Simulation summary

Formula, Space group, Theory, Wire-grid polarisation extinction ratio for 365 nm light [dB], Transmittance of the wire-grid polariser at a wavelength of 365 nm [%]
V4Ni2O9, P1, "Meep, on r2SCAN+U with the gap of HSE06", 2.4, 90
Sr2LiGe, R3m, "Meep, on r2SCAN", 12.9, 58
Nb2Se3, P2_1/m, "Meep, on r2SCAN", 26.2, 66
Ti5Co6In, Cmmm, "Meep, on r2SCAN", 40.8, 65
Mn7P6O24, P-1, "Meep, on r2SCAN+U with the gap of HSE06", 2.3, 85
1T-RhTe2, P-3m1, "Meep, on r2SCAN+D4", 23.3, 66
Al7Cu16Er6, Fm-3m, "Meep, on r2SCAN", 22.2, 65
In5CuCa, P4/mmm, "Meep, on r2SCAN", 23.4, 73